Calculated properties

hybrid DFT (HSE06) run on SrZnO2 (space group R-3m), (11-20) surface, 5.7 Å film finished: electron affinity χ = 1.80 eV